formula	symmetry	functional	remark	result	experiment
Ca2CoSi2O7	P-421m	r2SCAN+U and HSE06	-	high-frequency dielectric constant 2.83; ε_ion 8.41; refr. index 1.68; Δn 0.022; normal-incidence reflectivity from ε_∞ 0.065; high-frequency polarizability α_∞ 13.9 Å³ per formula unit	refractive index = 1.6764 (at 589 nm, greatest principal value)
CsGeS4Sm	#19	r2SCAN and r2SCAN+rVV10	-	high-frequency dielectric constant 4.52; ε_ion 4.67; refr. index 2.13; Δn 0.241; normal-incidence reflectivity from ε_∞ 0.130; high-frequency polarizability α_∞ 25.0 Å³ per formula unit	-
FeCr2O4	I41/amd	hybrid DFT (HSE06)	-	high-frequency dielectric constant 4.87; refr. index 2.21; Δn 0.145; normal-incidence reflectivity from ε_∞ 0.142; high-frequency polarizability α_∞ 9.96 Å³ per formula unit	FeCr2O4 (chromite, Fd-3m): refractive index = 2.16 (at 589 nm)
Ag2CdS2Se2Si	#5	DFT (r2SCAN)	-	high-frequency dielectric constant 6.47; ε_ion 3.20; refr. index 2.54; Δn 0.054; normal-incidence reflectivity from ε_∞ 0.190; high-frequency polarizability α_∞ 29.4 Å³ per formula unit	-
melilite-type Ba2CuGe2O7	-	r2SCAN and HSE06	-	high-frequency dielectric constant 3.10; ε_ion 6.45; refr. index 1.76; Δn 0.045; normal-incidence reflectivity from ε_∞ 0.076; high-frequency polarizability α_∞ 19.3 Å³ per formula unit	-
Gd4Zr3O12	P-1	hybrid DFT (HSE06)	-	high-frequency dielectric constant 4.06; refr. index 2.01; Δn 0.049; normal-incidence reflectivity from ε_∞ 0.113; high-frequency polarizability α_∞ 31.3 Å³ per formula unit	-
Sr2Mn2O5	Pbam	r2SCAN+U and HSE06	-	high-frequency dielectric constant 4.88; ε_ion 10.5; refr. index 2.21; Δn 0.044; normal-incidence reflectivity from ε_∞ 0.142; high-frequency polarizability α_∞ 15.3 Å³ per formula unit	-
BaNiO5Tm2	#62	r2SCAN+U and HSE06	-	high-frequency dielectric constant 4.13; ε_ion 12.1; refr. index 2.03; Δn 0.021; normal-incidence reflectivity from ε_∞ 0.116; high-frequency polarizability α_∞ 14.4 Å³ per formula unit	-
C2La2N4O	#15	hybrid DFT (HSE06)	-	high-frequency dielectric constant 4.12; refr. index 2.03; Δn 0.275; normal-incidence reflectivity from ε_∞ 0.115; high-frequency polarizability α_∞ 15.2 Å³ per formula unit	-
Mg2Al3CrS8	R-3m	r2SCAN and HSE06	-	high-frequency dielectric constant 5.41; ε_ion 4.41; refr. index 2.33; Δn 0.095; normal-incidence reflectivity from ε_∞ 0.159; high-frequency polarizability α_∞ 37.5 Å³ per formula unit	-
K2PbO2 (potassium plumbite)	#2	hybrid DFT (HSE06)	-	high-frequency dielectric constant 3.38; refr. index 1.84; Δn 0.100; normal-incidence reflectivity from ε_∞ 0.087; high-frequency polarizability α_∞ 11.9 Å³ per formula unit	-
BCaH3NiO10P2	#15	hybrid DFT (HSE06)	-	high-frequency dielectric constant 2.70; refr. index 1.64; Δn 0.043; normal-incidence reflectivity from ε_∞ 0.059; high-frequency polarizability α_∞ 15.1 Å³ per formula unit	-
Ag3F7Ti	#160	DFT (r2SCAN)	-	high-frequency dielectric constant 3.45; ε_ion 5.74; refr. index 1.86; Δn 0.043; normal-incidence reflectivity from ε_∞ 0.090; high-frequency polarizability α_∞ 15.6 Å³ per formula unit	-
omeiite (OsAs2)	Pnnm	DFT (r2SCAN)	-	high-frequency dielectric constant 17.9; ε_ion 11.8; refr. index 4.23; Δn 0.683; normal-incidence reflectivity from ε_∞ 0.381; high-frequency polarizability α_∞ 10.4 Å³ per formula unit	-
ClDyMoO4	#12	DFT (r2SCAN)	-	high-frequency dielectric constant 3.51; ε_ion 5.50; refr. index 1.87; Δn 0.104; normal-incidence reflectivity from ε_∞ 0.092; high-frequency polarizability α_∞ 13.1 Å³ per formula unit	-
AuOCl	R-3	hybrid DFT (HSE06)	-	high-frequency dielectric constant 4.90; refr. index 2.21; Δn 0.166; normal-incidence reflectivity from ε_∞ 0.143; high-frequency polarizability α_∞ 7.86 Å³ per formula unit	-
InMnO6W	#102	r2SCAN+U and HSE06	has imaginary modes	high-frequency dielectric constant 5.27; refr. index 2.30; Δn 0.207; normal-incidence reflectivity from ε_∞ 0.155; high-frequency polarizability α_∞ 14.6 Å³ per formula unit; maximum polar LO phonon wavenumber 849 1/cm	-
AlScTe3	#40	r2SCAN and r2SCAN+rVV10	-	high-frequency dielectric constant 7.73; ε_ion 4.16; refr. index 2.78; Δn 0.583; normal-incidence reflectivity from ε_∞ 0.222; high-frequency polarizability α_∞ 27.6 Å³ per formula unit	-
Au2S3Sn	#36	hybrid DFT (HSE06)	-	high-frequency dielectric constant 6.10; refr. index 2.47; Δn 0.336; normal-incidence reflectivity from ε_∞ 0.179; high-frequency polarizability α_∞ 22.5 Å³ per formula unit	-
Ag2BaSe4Si	#23	hybrid DFT (HSE06)	-	high-frequency dielectric constant 6.26; refr. index 2.50; Δn 0.198; normal-incidence reflectivity from ε_∞ 0.184; high-frequency polarizability α_∞ 31.4 Å³ per formula unit	-
monoclinic potassium hexachlorotellurate	-	hybrid DFT (HSE06)	-	high-frequency dielectric constant 3.19; refr. index 1.79; Δn 0.009; normal-incidence reflectivity from ε_∞ 0.080; high-frequency polarizability α_∞ 25.8 Å³ per formula unit	-
TeO3 (tellurium trioxide)	#12	hybrid DFT (HSE06)	-	high-frequency dielectric constant 3.33; refr. index 1.83; Δn 0.312; normal-incidence reflectivity from ε_∞ 0.085; high-frequency polarizability α_∞ 5.65 Å³ per formula unit	-
GeS4Sr3	#31	hybrid DFT (HSE06)	-	high-frequency dielectric constant 5.06; refr. index 2.25; Δn 0.078; normal-incidence reflectivity from ε_∞ 0.148; high-frequency polarizability α_∞ 28.9 Å³ per formula unit	-
Na2B2O4(OH)4·6H2O	#2	hybrid DFT (HSE06)	-	high-frequency dielectric constant 2.17; refr. index 1.47; Δn 0.074; normal-incidence reflectivity from ε_∞ 0.037; high-frequency polarizability α_∞ 18.6 Å³ per formula unit	-